DFT results

DFT (r2SCAN) run on IrAg2Zn8 in Immm finished: density of states within about 0.4 eV of the Fermi energy = 0.251 states/eV per atom
HISS run on CaCu2Al in P6_3/mmc, hexagonal, neutral vacancy on the Cu sublattice (VCu), 32-atom cell finished: density of states within about 0.4 eV of the Fermi energy = 0.376 states/eV per atom
MS-B86bl run on Co2AuS4 in I4_1/amd, tetragonal, Mn atom occupying a Co lattice site (MnCo), 1 in 8 finished: density of states within about 0.4 eV of the Fermi energy = 0.333 states/eV per atom, spin polarisation in the vicinity of the Fermi level = 2.82 %, cell spin magnetic moment = 2.642 μ_B, maximum local spin moment = 2.781 μ_B
r2SCAN+SOC run on WP2 in C2/m, neutral W interstitial, 36-atom cell finished: density of states within about 0.4 eV of the Fermi energy = 0.346 states/eV per atom
DFT-PBEsol run on Ta3NbV2C3 in Cm, monoclinic finished: density of states within about 0.4 eV of the Fermi energy = 0.445 states/eV per atom
DFT-PBEsol run on Sr3Ag2Ga7 in C2/m, monoclinic finished: density of states within about 0.4 eV of the Fermi energy = 0.382 states/eV per atom
DFT-PBEsol run on TaNbMoMn in P4mm, tetragonal, Fe atom occupying a Mn lattice site (FeMn), 1 in 8 finished: density of states within about 0.4 eV of the Fermi energy = 0.688 states/eV per atom
DFT (r2SCAN) run on YAuSi in P31m, neutral Y vacancy, 27-atom cell finished: density of states within about 0.4 eV of the Fermi energy = 0.328 states/eV per atom